Simulation summary

SrPdAgSb2 in I-4m2; r2SCAN+rVV10; plasma frequency 4.16 eV; rms Fermi velocity 8.02 ×10⁵ m/s; resistivity times mean free path 23.3 ×10⁻¹⁶ Ω m²; lowest plasma frequency 4.14 eV; highest plasma frequency 4.17 eV; resistivity times mean free path along best axis 22.6 ×10⁻¹⁶ Ω m²
LaCu5Ga7 in #44; DFT-r2SCAN; plasma frequency 4.96 eV; rms Fermi velocity 7.80 ×10⁵ m/s; resistivity times mean free path 16.3 ×10⁻¹⁶ Ω m²; lowest plasma frequency 4.72 eV; highest plasma frequency 5.27 eV; resistivity times mean free path along best axis 14.3 ×10⁻¹⁶ Ω m²
Cr2MoF8 in #12; r2SCAN+U; plasma frequency 1.77 eV; rms Fermi velocity 4.02 ×10⁵ m/s; resistivity times mean free path 62.7 ×10⁻¹⁶ Ω m²; lowest plasma frequency 0.08 eV; highest plasma frequency 3.07 eV; resistivity times mean free path along best axis 21.0 ×10⁻¹⁶ Ω m²
Sr2PdSi2 in #12; DFT-r2SCAN; plasma frequency 2.65 eV; rms Fermi velocity 3.42 ×10⁵ m/s; resistivity times mean free path 27.0 ×10⁻¹⁶ Ω m²; lowest plasma frequency 1.05 eV; highest plasma frequency 3.26 eV; resistivity times mean free path along best axis 18.9 ×10⁻¹⁶ Ω m²
Ag2Zn3Ga8 in #65; DFT-r2SCAN; plasma frequency 6.73 eV; rms Fermi velocity 9.60 ×10⁵ m/s; resistivity times mean free path 11.1 ×10⁻¹⁶ Ω m²; lowest plasma frequency 6.13 eV; highest plasma frequency 7.38 eV; resistivity times mean free path along best axis 9.17 ×10⁻¹⁶ Ω m²
Sr3Ti2TaO9 in #164; r2SCAN+U; plasma frequency 2.00 eV; rms Fermi velocity 3.48 ×10⁵ m/s; resistivity times mean free path 43.5 ×10⁻¹⁶ Ω m²; lowest plasma frequency 0.62 eV; highest plasma frequency 2.40 eV; resistivity times mean free path along best axis 30.0 ×10⁻¹⁶ Ω m²
Y4AuS2 in #63; DFT-r2SCAN; plasma frequency 2.34 eV; rms Fermi velocity 3.33 ×10⁵ m/s; resistivity times mean free path 32.5 ×10⁻¹⁶ Ω m²; lowest plasma frequency 1.68 eV; highest plasma frequency 3.21 eV; resistivity times mean free path along best axis 19.7 ×10⁻¹⁶ Ω m²
NiRhO4 in #65; r2SCAN+U; plasma frequency 3.02 eV; rms Fermi velocity 2.79 ×10⁵ m/s; resistivity times mean free path 17.2 ×10⁻¹⁶ Ω m²; lowest plasma frequency 2.05 eV; highest plasma frequency 3.50 eV; resistivity times mean free path along best axis 13.3 ×10⁻¹⁶ Ω m²
Ti3Cu3N in #227; DFT-r2SCAN; plasma frequency 2.17 eV; rms Fermi velocity 1.66 ×10⁵ m/s; resistivity times mean free path 20.5 ×10⁻¹⁶ Ω m²; spin polarisation of current -8 %
Ti4AlBi2 in #140; DFT-r2SCAN; plasma frequency 1.86 eV; rms Fermi velocity 2.36 ×10⁵ m/s; resistivity times mean free path 36.5 ×10⁻¹⁶ Ω m²; lowest plasma frequency 1.50 eV; highest plasma frequency 2.42 eV; resistivity times mean free path along best axis 22.5 ×10⁻¹⁶ Ω m²
Y5Ir3 in P63/mcm; DFT-r2SCAN; plasma frequency 2.07 eV; rms Fermi velocity 2.63 ×10⁵ m/s; resistivity times mean free path 32.7 ×10⁻¹⁶ Ω m²; lowest plasma frequency 1.98 eV; highest plasma frequency 2.23 eV; resistivity times mean free path along best axis 26.9 ×10⁻¹⁶ Ω m²
Sr3Pd2Au in Cmmm; DFT-r2SCAN; plasma frequency 4.36 eV; rms Fermi velocity 7.28 ×10⁵ m/s; resistivity times mean free path 20.5 ×10⁻¹⁶ Ω m²; lowest plasma frequency 4.16 eV; highest plasma frequency 4.46 eV; resistivity times mean free path along best axis 17.8 ×10⁻¹⁶ Ω m²